formula	case	functional	remark	energy of the heaped or upright form less the flat-lying form [eV]
Al4/Co(0001)	before reaction with the surface	r2SCAN+rVV10	this method missed its lab check; a larger cell may hold a lower, longer shape	0.92